Calculated properties

Formula, Space group, Method, Result
Re4Os5B, P-3m1, DFT-r2SCAN, enthalpy of formation -0.1 eV per atom
CrVWO6, P-42_1m, r2SCAN+U, shear modulus 100 GPa; Young's modulus E 261 GPa
YFeSc2O6, P-1, r2SCAN+U, net spin moment 0.0 μ_B/atom
Pd3Te, I-4, DFT-r2SCAN, net spin moment 0.0 μ_B/atom
Mg2SeBr2, R-3m, DFT-HSE06, calculated minimum direct energy gap 4.25 eV
SrReO3, Cmc2_1, DFT-r2SCAN, enthalpy of formation -2.2 eV per atom
Mg5P2Te2, R-3m, r2SCAN+rVV10, net spin moment 0.0 μ_B/atom
LaCr2Th2N6, I4/mmm, DFT-PBEsol, ρ_calc 9.37 g cm⁻³; E_compound − E_competing phases 10 meV per atom; density of states at the Fermi level 0.39 per eV per atom